DFT results

[r2SCAN] ZnGa8 (space group I4/mmm): mean Bader charge on zinc atoms = 0.04 e, mean Bader charge on gallium atoms = -0.01 e
[r2SCAN] Mn6C2N (space group P-31m): mean Bader charge on manganese atoms = 0.74 e, mean Bader charge on carbon atoms = -1.43 e, mean Bader charge on nitrogen atoms = -1.59 e